Calculated properties

hexagonal Be (P6$_3$/mmc, No. 194), in shear on (10-10) along [-12-10], other stresses relaxed | DFT (r2SCAN) | lowest phonon frequency at 14% shear strain (small-supercell wavevectors, translational modes excluded, negative if imaginary) 7.07 THz
VSi2 (P6222), C40 structure, in shear on (0001) along [01-10], other stresses relaxed | DFT (r2SCAN) | shear component of the Cauchy stress at an imposed shear strain of 1.4% 2.05 GPa | shear component of the Cauchy stress at an imposed shear strain of 3.5% 5.10 GPa | shear component of the Cauchy stress at an imposed shear strain of 7% 10.1 GPa | shear component of the Cauchy stress at an imposed shear strain of 10.5% 14.9 GPa | shear component of the Cauchy stress at an imposed shear strain of 14% 19.3 GPa | shear component of the Cauchy stress at an imposed shear strain of 17.5% 22.7 GPa